compound & symmetry & system & method & remark & static permittivity & lab value \\
\hline
CuAgSbO3 & Pc, #7 & - & r²SCAN & - & 15 & - \\
H8NC3Cl & P2_1/c, #14 & - & r²SCAN & - & 4 & - \\
Rb2I3BrF2 & I4mm, #107 & - & PBEsol & doubtful & 12 & - \\
K2BrI & P4/mmm, #123 & - & PBEsol & - & 6 & - \\
GeSiO4 & I41md & - & PBEsol & - & 13 & - \\
CaGaAsO & P63mc & - & r2SCAN+D4 & - & 13 & - \\
RbReO4 & I4_1/a, #88 & +2% equibiaxial strain in (100) & PBEsol & - & 6 & - \\
CdSeO4 & Pmn21 & - & PBEsol & - & 9 & - \\
LiAg2SbSe4 & P-42m, #111 & - & PBEsol & doubtful & 6 & - \\
Ca2HgO3 & Immm & - & BLYP & doubtful & 27 & - \\
ZnCd4Se5 & I-4, #82 & - & PBEsol & doubtful & 12 & - \\
Mg2HgZnSeTe3 & Pmm2 & - & PBEsol & doubtful & 12 & - \\
FrAg3S2 & P-3m1 & - & PBEsol & - & 7 & - \\
CaSc2Te4 & I422 & - & PBEsol & doubtful & 23 & - \\
Na2Mo2O7 & P-1 & - & PBEsol & - & 10 & Na2Mo2O7 (Cmce): static permittivity 13.4 (ceramic, microwave frequency, cold sintered, 93.7% dense) \\
In7AlP8 & Amm2 & - & PBEsol & doubtful & 14 & - \\
MgB2S4 & I4/m & - & PBEsol & - & 14 & - \\
Cs2SCl4Br2 & I4/mmm, #139 & - & PBEsol & - & 8 & - \\
Rb2PtF6 & P-3m1, #164 & - & PBEsol & - & 6 & - \\
Ruddlesden-Popper Sr2TiO4 & I4/mmm, #139 & - & PBEsol & - & 59 & static permittivity 50 \\
MgZnO2 & I-42d, #122 & (001) plane strained biaxially by +1.5%, remaining dimensions unchanged & PBEsol & - & 8 & - \\
SrSnTi2O6 & R3, #146 & - & PBEsol & - & 24 & - \\
BaCuTeF & P4/nmm, #129 & - & PBEsol & doubtful & 14 & - \\
H-type La2Si2O7 & P-1 & +1.5% uniaxial strain along [010] & r²SCAN & - & 14 & - \\